First-principles data

| crystal | symmetry | functional | remark | E_mix (ref. CrAlS3 and CrGaS3, both Cmc21) [meV atom⁻¹] |
|---|---|---|---|---|
| Cr2AlGaS6 | Cm, monoclinic | DFT-HSE06 | doubtful: it includes the strain energy of another functional's geometry | -0.038 |